Simulation summary

## C2Hf3N2Nb in P-6m2, at the lattice parameters of Hf3ZrC2N2
vdW-DF-cx results
N(E) within ~0.2 eV of EF: 0.248 states/eV per atom

## inverse Heusler CoFe2Ga
r²SCAN results
formation energy from the elements: -0.13 eV/atom

## H6OsTh in R-3m, external pressure of 2 GPa
PBEsol0 results
calculated minimum direct band gap: 4.414 eV

## Ga6LaPd in P4/mmm
GGA-PBEsol results
phonon-induced electrical resistivity parallel to the basal plane at 300 K: 18.03 micro-ohm cm
c-axis resistivity due to electron-phonon scattering at 300 K: 40.33 micro-ohm cm
total EPC strength λ: 0.435
mean free path of electrons at 300 K: 8.436 nm

## AsGaInN in Pmn2_1, under biaxial strain of -1% in the (001) plane
GGA-PBEsol results
lowest optical phonon frequency at Γ (imaginary shown as negative): 66.75 cm-1

## BaCa4Cd in P4/mmm, under biaxial strain of +1.5% in the (001) plane
HSE results
calculated Eg: 0.00 eV

## Ge2O8SiSn in P2/m
LDA results
calculated Eg: 1.95 eV

## O6SbScSr2 in C2/m
PBE0-1/3 results
calculated Eg: 7.51 eV